Computed values

We ran DFT (r2SCAN) on polar orthorhombic Hf0.5Zr0.5O2 (Pca2₁) with N on 3.12% of anion sites, charge-compensated by vacancies on 1.56% of O sites ((001) film, -2% biaxial strain, Hf16Zr16O61N2 SQS cell, homogeneous polarization switching via the tetragonal phase) (remark: not checked against measurements) and found that its polarization reversal barrier is 50.4 meV per formula unit, its energy of the switched state relative to the initial state, with the dopant sites unchanged is 13.0 meV per formula unit and its half the switched polarization along c is 54.1 μC cm⁻². We ran RPBE//rev-vdW-DF2 on the reaction Al(CH3CH(CH2)CH3)(dmap)* → Al(CH3CH(CH2)CH3)* + dmap* on Al/Cu-terminated θ-CuAl2(101) (dmap: 1-dimethylamino-2-propoxide) and found that its activation energy (Ea) relative to the adsorbed reactant state is 1.05 eV.